First-principles data

DFT (PBEsol) predicts that a (11-20)-oriented surface of rhombohedral HfZrC2 in R-3m (9.8 Å slab) has an E_surf of 3.73 J/m^2.